DFT results

Q: What does MS2 give for P at the Ir position in rutile-type iridium oxide (substitution level 1/8)?
A: The D(E) averaged from about 0.4 eV below to about 0.4 eV above E_F is 0.378 states/eV per atom.